DFT results

* ordered CaZr$_{0.5}$Ti$_{0.5}$O$_2$S [I4mm]: r2SCAN (remark: doubtful) electron effective mass 0.66 m_e